DFT results

Ag4 Cl1 I3 in Pm$\bar{3}$m; HSE06 (remark: doubtful: it includes the strain energy of another functional's geometry); mixing energy relative to AgCl and AgI in the Fm$\bar{3}$m structure: 15.21 meV/atom